First-principles data

1. reduced-density amorphous InGaZnO$_4$ (ρ = 5.24 g cm⁻³), O atom (bonded to 2 Ga and 1 Zn; 3.89 Å from the defect) at interstitial H (charge -1; as a hydroxyl; nearest metals Zn at 2.3 Å, Zn at 2.6 Å, In at 2.9 Å, In at 3.0 Å and In at 3.3 Å): DFT (r2SCAN) (remark: such values missed their lab check; a learned potential made the glass; metals trap two of the electrons, and in HSE06 such forms are almost never as stable as charge +1) NQCC C_Q for ¹⁷O 4.36 MHz, EFG asymmetry parameter η 0.45